DFT results

compound, symmetry, case, functional, remark, result
Ta-Ir-Cu compound Ta3Ir4Cu, "Pmmm, #47", -, DFT (PBEsol), -, B0 291 GPa
In2Ga4NP4As, P1, +1% biaxial strain in the (100) plane, DFT (PBEsol), doubtful: the gap is so narrow that the bands may be crossed or inverted, calculated direct band gap 0.132 eV
GeSi11, "P3m1, #156", -, r2SCAN meta-GGA, -, volume per atom 20 Å³ per atom
magnesium lead tin sulfide (MgPb3SnS5), "R3m, #160", under uniaxial strain of -2.4% in the [0001] direction, r2SCAN meta-GGA, -, minimum optical phonon frequency ω_min at the Γ point (imaginary modes negative) 31.27 cm⁻¹